Ba2ScBiO6 (R-3) was studied in WC (remark: doubtful: it includes the strain energy of another functional's geometry), where its enthalpy of formation equals -2.5 eV atom⁻¹.

Within DFT-LDA, TaNbW2 (Pmmm) (+1.5% biaxial strain in the (001) plane) is found to have a mean density of states in a window of roughly ±0.2 eV centred on EF of 0.703 states/eV per atom and a mean carrier speed at the Fermi energy of 6.635 10⁵ m/s.

Au1 Pt4 U1 (F-43m) was studied in DFT (r2SCAN), where its mean density of states in a window of roughly ±0.2 eV centred on EF equals 1.129 states/eV per atom, its electron spin polarization in an energy window around EF equals 77.31 % and its maximum site-projected spin moment equals 1.949 μB.

CaMg2Ir (Cmcm) was studied in hybrid DFT (HSE06), where its calculated band gap equals 0.0 eV.